Simulation summary

Na4Cl3F [Pm-3m]
functional: PBEsol
remark: doubtful: the cell and its end members may not have kept one structure
mixing enthalpy with respect to Fm-3m NaCl and Fm-3m NaF: 80.50 meV atom⁻¹